{"compound": "MnNi2Al4", "space_group": "#166", "system": "neutral Mn vacancy (V_Mn), 28-atom cell, from the pure elements", "method": "DFT-r2SCAN", "ΔE_f [eV]": 0.44}
{"compound": "Au3Ag3In2", "space_group": "#47", "method": "HISS", "DOS within ~0.4 eV of E_F [states/eV per atom]": 0.224}
{"compound": "Y3PtIn5", "space_group": "#189", "system": "(10-10) face, 12.8 Å film", "method": "DFT (LDA)", "DOS within ~0.2 eV of E_F [states/eV per atom]": 0.540}
{"compound": "ZrPtIn5", "space_group": "#123", "system": "Cu-for-Pt substitution (Cu_Pt), 1 in 4", "method": "DFT-r2SCAN", "cell length a [Å]": 4.616, "unit-cell edge length c [Å]": 7.261, "average distance from the impurity site to the 8 nearest atoms [Å]": 2.728, "relative change in volume per atom [%]": -0.417}
{"compound": "MgLa2Sn8", "space_group": "#123", "system": "neutral Sn vacancy (V_Sn) (site 2 of 3), 33-atom cell, from the pure elements", "method": "DFT-r2SCAN", "remark": "doubtful", "ΔE_f [eV]": 0.65}
{"compound": "Heusler MgPd2Sb", "method": "DFT-r2SCAN", "DOS within ~0.4 eV of E_F [states/eV per atom]": 0.303}
{"compound": "VAu", "space_group": "#11", "method": "DFT-r2SCAN", "lowest ω_opt(Γ) (< 0 if imaginary) [1/cm]": 31.95}
{"compound": "YbBi2O4I", "space_group": "P4/mmm", "system": "neutral O vacancy, 32-atom cell, from the pure elements", "method": "DFT-PBEsol", "ΔE_f [eV]": 2.05}
{"compound": "YHf2Rh3", "space_group": "#123", "method": "DFT-HSE06", "remark": "doubtful: it includes the strain energy of another functional's geometry", "heat of formation [eV per atom]": -1.05}
{"compound": "Hf3Ru2Ni", "space_group": "P4/mmm", "system": "(110) surface, 11.3 Å film", "method": "DFT-HSE06", "remark": "doubtful: it includes the strain energy of another functional's geometry", "surface energy [J/m^2]": 2.13}
{"compound": "CuAgAl2S2Te2", "space_group": "P1", "method": "GAM", "G_VRH [GPa]": 21.77, "Hill-averaged Young's modulus [GPa]": 56.01, "maximum zone-centre vibrational frequency of the computational cell [1/cm]": 373.3, "Poisson's ratio (Voigt–Reuss–Hill average)": 0.286, "speed of sound (longitudinal, polycrystalline) [km/s]": 4.073, "polycrystalline shear wave velocity [km/s]": 2.228}
{"compound": "K2MgH4Cr2O10", "space_group": "#2", "system": "vanadium-for-Cr substitution, 1 in 6", "method": "r2SCAN+rVV10", "theoretical largest energy gap near the Fermi level [eV]": 2.376, "theoretical highest occupied to lowest unoccupied eigenvalue gap [eV]": 0.881}
{"compound": "ZrPd2Cu", "space_group": "#59", "system": "(100) face, 4.6 Å film", "method": "vdW-DF3-opt1", "DOS within ~0.2 eV of E_F [states/eV per atom]": 0.496}
{"compound": "ZrPt5As", "space_group": "#123", "system": "Sn-for-As substitution (Sn_As), 1 in 4", "method": "DFT-r2SCAN", "ΔE_sub [eV]": -0.28}
{"compound": "MgScNi", "space_group": "#189", "system": "(10-10) face, 12.1 Å film", "method": "DFT-r2SCAN", "average nearest-neighbor distance ⟨d_NN⟩ [Å]": 2.608, "height difference between the highest and lowest nuclei in the film [Å]": 10.61, "shortest interatomic distance [Å]": 2.526}
{"compound": "Rh2NiInC", "space_group": "#123", "method": "DFT-PBEsol", "incompressibility [GPa]": 231}